Calculated properties

ScTiCu₂ in P4/mmm, -3.6% equibiaxial strain in (001); DFT (LDA); DOS near EF (about ±0.2 eV) 1.263 states/eV per atom; ⟨vF⟩ 2.344 10⁵ m/s; near-EF spin polarization 4.95 %; maximum site-projected spin moment 0.277 Bohr magnetons
Ag₂CuIn in Pmm2; DFT-PBE; DOS near EF (about ±0.2 eV) 0.340 states/eV per atom
TaSbSe₅ in I4mm; DFT-PBE; DOS near EF (about ±0.2 eV) 0.437 states/eV per atom
HfZrAs₃Se in P4mm, +3% equibiaxial strain in (110); DFT (LDA); DOS near EF (about ±0.2 eV) 0.202 states/eV per atom; ΔE vs. the undeformed cell 26.88 meV atom⁻¹; avg. in-plane stress (+ = tension) 7.279 GPa
HfSiTe, two-dimensional structure, biaxial strain ε∥ = +1%; MS2 (remark: doubtful); DOS near EF (about ±0.2 eV) 0.295 states/eV per atom
Nb4AsP3 in Cm, -0.8% biaxial strain in the (100) plane; DFT-PBE (remark: doubtful); DOS near EF (about ±0.2 eV) 0.161 states/eV per atom
Heusler FeCo₂In, under an applied pressure of 3 GPa; DFT-PBE (remark: doubtful); DOS near EF (about ±0.2 eV) 0.363 states/eV per atom; near-EF spin polarization 15.49 %
B2 RhAl, under an applied pressure of 5 GPa; DFT-PBEsol; DOS near EF (about ±0.2 eV) 0.260 states/eV per atom; ⟨vF⟩ 5.832 10⁵ m/s
Ti2AgCu in P4mm; DFT (LDA); DOS near EF (about ±0.2 eV) 0.561 states/eV per atom; ⟨vF⟩ 3.883 10⁵ m/s
WMo₃C₄ in Pmm2; DFT-PBE; DOS near EF (about ±0.2 eV) 0.206 states/eV per atom
PtNiGe₂ in Pmc2₁, ε_[001] = -2%, uniaxial; DFT-PBEsol; DOS near EF (about ±0.2 eV) 0.319 states/eV per atom
Ga2NP in P-6m2; DFT-r2SCAN (remark: doubtful); DOS near EF (about ±0.2 eV) 0.043 states/eV per atom
hexagonal close-packed Ta; DFT-PBEsol; DOS near EF (about ±0.2 eV) 1.234 states/eV per atom; ⟨vF⟩ 5.168 10⁵ m/s
W₃Mo₃B₂P₂ in Amm2, (001) plane strained biaxially by +2%, remaining dimensions unchanged; DFT-PBEsol; DOS near EF (about ±0.2 eV) 0.566 states/eV per atom; ΔE vs. the undeformed cell 18.14 meV atom⁻¹; avg. in-plane stress (+ = tension) 11.00 GPa
Li₄In₂GaAs in R3̄m; DFT-PBE; DOS near EF (about ±0.2 eV) 0.308 states/eV per atom
L12 Mg₃Sn; MS2; DOS near EF (about ±0.2 eV) 0.403 states/eV per atom